Calculated properties

ordered Ga₀.₅Al₀.₅N (space group P3m1) by PBE (remark: doubtful: it includes the strain energy of another functional's geometry) → ΔE relative to Pmn21 3.52 meV per atom